Computed values

With RS-DDH, we obtain for Na2SnCl6 (space group P-31m) a theoretical band-gap energy of 5.2 eV. With rVV10, we obtain for triclinic PN₂F₅ (space group P1) an average volume per atom of 16 A^3/atom. Calculations on triclinic Cs₂Ag₂ZrS₃Se (space group P1) with PBEsol (remark: without LO-TO splitting) yield a highest-frequency Γ mode without LO–TO splitting of 368 cm^-1. With HSE06, we obtain for orthorhombic Mn₂OSe (space group Fdd2) a net magnetization of 0.0 μ_B/atom.